First-principles data

Formula	System	Theory	Remark	Result
gas-phase dissociation Te(tBu)⁻ → Te + tBu⁻	-	ωB97M-V//ωB97X-D3(BJ)	not checked against measurements	energy change on dissociation at 0 K 3.89 eV
intermediate in the aqueous cleavage of the Si-O bond of Si(CH2SiH3)(OH)2-OSiH3 (a cluster model of a low-k film or a silane's monolayer) by OH⁻	3 further explicit waters, etchant at 1 mol/L, associative path; at this point: adduct	B3LYP-D4/C-PCM	-	Si–O distance to the leaving group 1.786 Å